{"formula": "SiCl2N(CH3)2 adsorbed on Co/Si-terminated CoSi2(110)", "xc": "rev-vdW-DF2", "shortest bond from adsorbate N to surface Si [Å]": 2.05, "shortest bond from adsorbate Si to surface Co [Å]": 2.19, "shortest bond from adsorbate Si to surface Si [Å]": 2.78, "C-N bond length within the adsorbate [Å]": 1.49, "N-Si bond length within the adsorbate [Å]": 1.92, "Si-Cl bond length within the adsorbate [Å]": 2.10}